| formula | case | method | remark | result |
|---|---|---|---|---|
| gaseous Al(allyl) | name: (allyl)aluminium | binary-encounter-Bethe (BEB) theory on G0W0 levels//ωB97X-D3(BJ) | this method missed its lab check | total electron ionization (EI) cross-section maximum 12.2 Å² |
| gaseous Ir(SiH3)(CO)3 | name: tricarbonyl(silyl)iridium | binary-encounter-Bethe (BEB) theory on G0W0 levels//ωB97X-D3(BJ) | not checked against measurements | total electron ionization (EI) cross-section maximum 20.0 Å²; electron energy E<sub>max</sub> at peak ionization cross section 77 eV |
| gaseous PtCpMe3 | name: (cyclopentadienyl)trimethylplatinum | binary-encounter-Bethe (BEB) theory on Hartree-Fock orbitals with an ωB97M-V threshold | not checked against measurements | total electron ionization (EI) cross-section maximum 25.8 Å²; electron energy E<sub>max</sub> at peak ionization cross section 74 eV |
| gaseous Cu(CO)3 | name: tricarbonylcopper | binary-encounter-Bethe (BEB) theory on G0W0 levels//ωB97X-D3(BJ) | not checked against measurements | total electron ionization (EI) cross-section maximum 12.8 Å²; electron energy E<sub>max</sub> at peak ionization cross section 98 eV |
| gaseous MoCl5(NMe3) | name: pentachloro(trimethylamine)molybdenum | binary-encounter-Bethe (BEB) theory on G0W0 levels//ωB97X-D3(BJ) | not checked against measurements | total electron ionization (EI) cross-section maximum 34.3 Å²; electron energy E<sub>max</sub> at peak ionization cross section 70 eV |
| gaseous BCl(NEtMe) | name: chloro(ethylmethylamido)boron | binary-encounter-Bethe (BEB) theory on Hartree-Fock orbitals with an ωB97M-V threshold | this method missed its lab check | total electron ionization (EI) cross-section maximum 14.8 Å² |
| gaseous GaHI2 | name: hydridodiiodogallium | binary-encounter-Bethe (BEB) theory on Hartree-Fock orbitals with an ωB97M-V threshold | this method missed its lab check | total electron ionization (EI) cross-section maximum 13.5 Å² |
| gaseous NbCl5(NCMe) | name: (acetonitrile)pentachloroniobium | binary-encounter-Bethe (BEB) theory on G0W0 levels//ωB97X-D3(BJ) | not checked against measurements | total electron ionization (EI) cross-section maximum 29.1 Å²; electron energy E<sub>max</sub> at peak ionization cross section 69 eV |
| gaseous Zn(EtCp)2 | name: bis(ethylcyclopentadienyl)zinc | binary-encounter-Bethe (BEB) theory on Hartree-Fock orbitals with an ωB97M-V threshold | this method missed its lab check | total electron ionization (EI) cross-section maximum 34.7 Å² |
| gaseous InMe2 | name: dimethylindium | binary-encounter-Bethe (BEB) theory on G0W0 levels//ωB97X-D3(BJ) | this method missed its lab check | total electron ionization (EI) cross-section maximum 11.7 Å² |
| gaseous GeCl2(NMe2) | name: dichloro(dimethylamido)germanium | binary-encounter-Bethe (BEB) theory on Hartree-Fock orbitals with an ωB97M-V threshold | this method missed its lab check; its ionization threshold is unsure | total electron ionization (EI) cross-section maximum 16.5 Å² |
| gaseous SiCl2(NCO) | name: dichloro(isocyanato)silicon | binary-encounter-Bethe (BEB) theory on Hartree-Fock orbitals with an ωB97M-V threshold | this method missed its lab check | total electron ionization (EI) cross-section maximum 12.3 Å² |
| gaseous Ti(OH)3 | name: trihydroxotitanium | binary-encounter-Bethe (BEB) theory on G0W0 levels//ωB97X-D3(BJ) | not checked against measurements | total electron ionization (EI) cross-section maximum 10.3 Å²; electron energy E<sub>max</sub> at peak ionization cross section 90 eV |
| gaseous GeF4(thf) | name: tetrafluoro(tetrahydrofuran)germanium | binary-encounter-Bethe (BEB) theory on G0W0 levels//ωB97X-D3(BJ) | this method missed its lab check | total electron ionization (EI) cross-section maximum 18.6 Å² |
| gaseous TiI2 | name: titanium diiodide | binary-encounter-Bethe (BEB) theory on Hartree-Fock orbitals with an ωB97M-V threshold | not checked against measurements | total electron ionization (EI) cross-section maximum 14.2 Å² |
| gaseous BH(NHMe)2 | name: bis(methylamino)borane | binary-encounter-Bethe (BEB) theory on G0W0 levels//ωB97X-D3(BJ) | this method missed its lab check | total electron ionization (EI) cross-section maximum 13.6 Å² |